DFT results

INT1 for aqueous HF/H$_3$O⁺-mediated Ga–O cleavage in Ga(OH)F(H$_2$O)–OGa(OH)$_2$(H$_2$O) (Ga$_2$O$_3$ cluster model), 3 further explicit waters, etchant at 1 mol/L, its parts already together, a path on which the metal first binds the new group; at this point: with the bond whole and a new group other than water on the metal by ωB97M-V/SMD//B3LYP-D4 => Ga-O Wiberg bond order (bond to the leaving group) 0.42, intrinsic atomic orbital charge on the central Ga 1.39 e, intrinsic atomic orbital charge on the leaving O -0.82 e
a 4-atom Nb cluster on bare ZrN(100), lowest form found, unreacted with the surface by RPBE (remark: the same calculation in r2SCAN+rVV10 missed its lab check) => binding energy per atom against isolated adatoms (positive if bound) 1.58 eV, energy to detach one atom as an isolated adatom 3.00 eV, energy per atom relative to the bulk metal 1.39 eV, binding energy per atom against free atoms (positive if bound) 5.00 eV, energy to split into adsorbed clusters of 2 and 2 atoms 2.20 eV